Simulation summary

* orthorhombic Cu2GeO3 (Cmc21): r2SCAN+U density 5.03 g/cc, signed distance to the hull of all other phases (positive above) 107 meV atom⁻¹
* monoclinic MnO4Pt (P2/m): HSE theoretical bandgap 1.12 eV
* NiAs-type MgPo (P63/mmc): r2SCAN's bands fitted to HSE06's (with spin-orbit coupling) E_g of the adopted band structure in HSE06 with spin-orbit interaction 0.16 eV
* tetragonal Fe2NaO8V3 (P43212): r2SCAN+U theoretical bandgap 0.94 eV
* MgHgCd2Se4 (I-42m): HSE theoretical minimum direct band gap 1.61 eV
* Rb4Pd2PoSe2S (Pmm2), (001) surface: r2SCAN+rVV10 (remark: may be polar) specific surface energy 0.49 J/m2
* Ba8Hf3Zr5O24 (R-3m): r²SCAN lowest optical phonon frequency ω_opt(Γ) 32 cm-1, highest optical phonon frequency for q → 0 including the nonanalytic term 807 cm-1, mean polar phonon frequency 135 cm-1
* monoclinic Hf3O12Pb4Ti (Pm): HSE theoretical bandgap 3.91 eV
* K2In2As3 (C2/m): r²SCAN density 3.92 g/cc, signed distance to the hull of all other phases (positive above) 97 meV atom⁻¹, atomization energy per atom 2.64 eV atom⁻¹
* monoclinic KMoO4Tl (C2/m), gap: G0W0: the Bethe-Salpeter equation (on r2SCAN's bands) E_b^BSE (lowest singlet exciton) 1.360 eV, splitting between the lowest singlet and the lowest bright exciton 201 meV, splitting between the lowest singlet and the first non-dark singlet 54 meV, total oscillator strength of the lowest bright exciton 0.21 per nm³, lowest bright exciton oscillator strength for optimally polarised light 0.6 per nm³, E(S_1) − E(T_1) 463.5 meV
* cubic B12Ti (211) surface (Fm-3m): r²SCAN specific surface energy 2.56 J/m2
* Ga4Si3P3N13 (P-43n): first-order quasi-harmonic phonons in HSE06 (with r2SCAN's k-mesh correction) highest directional linear thermal expansivity at T = 300 K calculated with HSE06 2.5 ppm/K, linear CTE max abs(α_i) (HSE06, T = 300 K) 2.5 ppm/K
* triclinic Ca4FeO12V3 (P-1): r2SCAN+U average volume per atom 10.8 A^3/atom
* trigonal Hf2InPt4Sn (P-3m1): r2SCAN, with independent particles imaginary part of the film's refractive index at 193 nm 2.14, thin-film refractive index (n) at λ = 193 nm 1.83, thickness needed to block 193 nm light to OD 3 50 nm
* tetragonal Cu3Ge (I4/mmm): r2SCAN, Reuss's bound at 300 K r2SCAN Reuss-averaged bulk modulus at 300 K 129.6 GPa
* rhombohedral Al4AsLi3S6 (R3): r²SCAN formation enthalpy -1.35 eV atom⁻¹
* orthorhombic Ba16NiSi29Zn2 (Pmm2): r2SCAN+rVV10 total magnetic moment per atom 0.00 μB/atom
* tetragonal BeGeP4SnZn (I-4), temperature: 300: r²SCAN max. principal κ_L (300 K, BTE, r2SCAN) 28.80 W m-1 K-1, isotopically pure average lattice thermal conductivity at 300 K (r2SCAN, BTE) 31.33 W m-1 K-1, 4-phonon to total scattering rate ratio for heat-carrying modes (phonon BTE, r2SCAN, 300 K) 5.8 %, cutoff MFP giving half of the total lattice thermal conductivity at 300 K by the BTE with the r2SCAN meta-GGA 388.2 nm, lattice thermal conductivity along the a axis at 300 K from the Boltzmann transport equation with r2SCAN 28.80 W m-1 K-1, lattice thermal conductivity along the b axis at 300 K (BTE, r2SCAN) 28.80 W m-1 K-1
* PtHg (P4/mmm): r²SCAN density 18.67 g/cc, signed distance to the hull of all other phases (positive above) 84 meV atom⁻¹, atomization energy per atom 3.08 eV atom⁻¹, DOS at the Fermi level 0.24 per eV per atom
* rhombohedral Ge2N4Zr (R-3m): HSE06+D3 theoretical minimum direct band gap 2.59 eV, density 6.00 g/cc, signed distance to the hull of all other phases (positive above) 103 meV atom⁻¹
* trigonal H2NiPt5 (P-3m1), spin-unpolarized: r²SCAN average volume per atom 11.5 A^3/atom
* tetragonal C5GeSi4 (I-4m2): HSE average volume per atom 10.6 A^3/atom
* Tm2SnS5 (Imm2): r²SCAN shear modulus 26 GPa, Young modulus 65 GPa
* hexagonal AlMoO3 (P63/mmc): r2SCAN+U total magnetic moment per atom 0.00 μB/atom